First-principles data

Q: What does PBEsol give for Sc₂ZrAuCu₂Al₃ in Amm2, #38?
A: The resistivity ρ at 300 K is 64 uOhm cm.

Q: What does PBEsol give for SrAl₂Y in Fm-3m, #225?
A: The DOS within ~0.2 eV of EF is 0.616 states/eV per atom, the mean Fermi velocity ⟨vF⟩ is 4.984 10⁵ m/s, the Hill-averaged shear modulus GH is 30.45 GPa, the Young's modulus (Voigt–Reuss–Hill average) is 75.53 GPa, the c11 is 65.27 GPa and the c12 is 40.04 GPa.

Q: What does r2SCAN+D3(BJ) give for Ti6HfNb2In3 in Cmmm?
A: The mean atomic volume is 18 Å³/atom.

Task: estimate the HISS result for B-type Sc₂O₃.
Answer: calculated E_gap 6.1 eV
When Sc2O3 (Ia-3) is measured, the band gap is 5.9 eV (single crystal).